{"compound": "PbGe9", "space_group": "Cm", "method": "PET-OMAD-S (machine-learned potential)", "remark": "without LO-TO splitting", "highest phonon wavenumber at q = 0 (without LO–TO splitting) [cm⁻¹]": 272}
{"compound": "HfZrN2Br2", "system": "sheet, +1.5% uniaxial strain in its plane, at right angles to a shortest lattice vector", "method": "PBE", "IP [eV]": 6.09}
{"compound": "rhombohedral Ru₂NiAgAl₄", "space_group": "R-3m", "method": "LDA", "volume per atom [A^3/atom]": 13.1}
{"compound": "hexagonal CrN", "space_group": "P6₃/mmc", "system": "on the lattice of MoN", "method": "PBEsol", "magnetization M [μB/atom]": 0.11}